DFT results

* InAlGa2Sb4 (Pmm2), cadmium dopant on an aluminum site (Cd_Al), 1 in 4: DFT (PBE) cell parameter a 4.480 Å, b lattice parameter 8.954 Å, length of lattice vector c 6.358 Å, average of the 4 shortest interatomic distances from the doping site 2.799 Å, volume change per atom 0.811 %
* Si8GeC7 (Pm): DFT (PBEsol) (remark: doubtful: it includes the strain energy of another functional's geometry) formation energy referenced to the Pm phases of SiGe and SiC 35.88 meV/atom
* La2O2Se (P-3m1), neutral selenium monovacancy (V_Se), 30-atom cell, from the pure elements: MACE-MPA-0 (machine-learned potential) defect formation energy 4.47 eV
* PtSeTe (P3m1), (11-20) surface, 3.9 Å film: DFT (PBEsol) electron affinity (EA) 4.15 eV
* hexagonal Na3Sb, (0001) facet, 14.3 Å film: DFT (PBE) theoretical minimum vertical band gap 0.512 eV [expt.: Na3Sb (hexagonal, Na3As type, P63/mmc): band gap 1.1 eV (n-type)]
* MoWSe4 (P-3m1), arsenic dopant on a selenium site (As_Se) (site 2 of 4), 1 in 24: DFT-LDA (remark: doubtful: it includes the strain energy of another functional's geometry) substitutional energy 1.47 eV
* Au4Ag (Immm), (001) facet, 7.4 Å film: DFT (PBE) mean nearest-neighbor separation 2.841 Å, separation of the film's two opposite outermost atomic planes 5.655 Å, minimum distance between any two atoms 2.828 Å
* ilmenite-type ZnTiO3 (R-3), (0001) surface, 9.2 Å film: DFT (r2SCAN) ionization energy 6.63 eV